First-principles data

wurtz-stannite CdLi2S4Sn by r²SCAN+rVV10 => ¹¹⁹Sn quadrupole splitting 0.04 mm/s